Simulation summary

At the B3LYP-D4/C-PCM with 12 explicit outer waters level, [SnCl6]²⁻ dissolved in water (octahedral, singlet) shows a d_avg(Sn–Cl) of 2.488 Å, a number of hydrogen bonds donated to outer-sphere water molecules of 0.00 and a total number of HBs accepted from the outer solvating waters of 8.
According to B3LYP-D4/C-PCM with 12 explicit outer waters, aqueous [SnCl2(H2O)4]²⁺ (octahedral, singlet) has a d_avg(Sn–Cl) of 2.391 Å, an average tin–water bond length of 2.135 Å, a number of hydrogen bonds donated to outer-sphere water molecules of 8 and a total number of HBs accepted from the outer solvating waters of 0.00.
According to B3LYP-D4/C-PCM with 12 explicit outer waters, aqueous [SnCl(OH)3(H2O)2] (octahedral, singlet) has a d_avg(Sn–Cl) of 2.453 Å, an average Sn–OH bond length of 2.052 Å, an average tin–water bond length of 2.178 Å, a number of hydrogen bonds donated to outer-sphere water molecules of 5 and a total number of HBs accepted from the outer solvating waters of 6.
At the B3LYP-D4/C-PCM with 12 explicit outer waters level, [SnCl3(OH)3]²⁻ dissolved in water (octahedral, singlet) shows a d_avg(Sn–Cl) of 2.534 Å, an average Sn–OH bond length of 2.058 Å, a number of hydrogen bonds donated to outer-sphere water molecules of 3 and a total number of HBs accepted from the outer solvating waters of 9.